Calculated properties

cubic vanadium in Pm-3n by GAM => mean density of states in a window of roughly ±0.2 eV centred on E_F 1.143 states/eV per atom, E − E_bcc 45.51 meV atom⁻¹
orthorhombic intermetallic Ti₄PdAg in Cmmm by WC => mean density of states in a window of roughly ±0.2 eV centred on E_F 0.596 states/eV per atom
monoclinic TiPtSSe₃ in Pm, (100)-plane biaxial strain: +1.5% by DFT (LDA) => mean density of states in a window of roughly ±0.2 eV centred on E_F 0.109 states/eV per atom
tetragonal intermetallic YRh₂Sn in I4/mmm by DFT-PBEsol => mean density of states in a window of roughly ±0.2 eV centred on E_F 0.376 states/eV per atom, mean Fermi velocity ⟨v_F⟩ 5.570 10⁵ m/s, modulus of rigidity (Hill average) 56.05 GPa, polycrystalline Young's modulus (Hill) 150.0 GPa, C11 208.8 GPa, C12 115.7 GPa
trigonal TaPt₂SSe₅ in P3m1, at 1 GPa by OFR2 => mean density of states in a window of roughly ±0.2 eV centred on E_F 0.276 states/eV per atom
orthorhombic niobium titanium carbide Nb₃TiC₄ in Cmmm by hybrid DFT (HSE06) => mean density of states in a window of roughly ±0.2 eV centred on E_F 0.293 states/eV per atom
tetragonal intermetallic Zr₂RhAu in P4/mmm by DFT-PBEsol => mean density of states in a window of roughly ±0.2 eV centred on E_F 0.949 states/eV per atom, mean Fermi velocity ⟨v_F⟩ 4.757 10⁵ m/s, modulus of rigidity (Hill average) 31.85 GPa, polycrystalline Young's modulus (Hill) 89.39 GPa, C11 185.6 GPa, C12 109.1 GPa
orthorhombic intermetallic Ti₃Mg₅ in Pmmm, at the lattice parameters of Ti₃In₅ by DFT (r2SCAN) => mean density of states in a window of roughly ±0.2 eV centred on E_F 0.629 states/eV per atom, spin polarisation in the vicinity of the Fermi level -1.66 %, highest spin moment of any atom 1.156 μ_B
Ca4Pd4ZnAg in C2/m by rev-vdW-DF2 => mean density of states in a window of roughly ±0.2 eV centred on E_F 0.389 states/eV per atom
orthorhombic Zr₄C₃O in Cmmm by r2SCAN+rVV10 => mean density of states in a window of roughly ±0.2 eV centred on E_F 0.232 states/eV per atom
ScHfN2 in R-3m by LAK => mean density of states in a window of roughly ±0.2 eV centred on E_F 0.218 states/eV per atom, mean Fermi velocity ⟨v_F⟩ 8.908 10⁵ m/s
tetragonal Sb₄AlN₅ in I-4m2 by DFT-PBEsol => mean density of states in a window of roughly ±0.2 eV centred on E_F 0.308 states/eV per atom
TaZr3C4 in Pm-3m by WC => mean density of states in a window of roughly ±0.2 eV centred on E_F 0.215 states/eV per atom
cubic intermetallic ZrPdAuSn in F-43m by WC => mean density of states in a window of roughly ±0.2 eV centred on E_F 0.413 states/eV per atom, mean Fermi velocity ⟨v_F⟩ 6.095 10⁵ m/s
monoclinic potassium mercury oxide K₆Hg₃O in C2/m, at 3 GPa by DFT (LDA) => mean density of states in a window of roughly ±0.2 eV centred on E_F 0.501 states/eV per atom
hexagonal intermetallic YCu₂Al₃ in P6/mmm, under +3% shear between [0001] and [11-20] by DFT (r2SCAN) => mean density of states in a window of roughly ±0.2 eV centred on E_F 0.237 states/eV per atom, total energy per atom referenced to zero strain 4.023 meV atom⁻¹, τ 2.606 GPa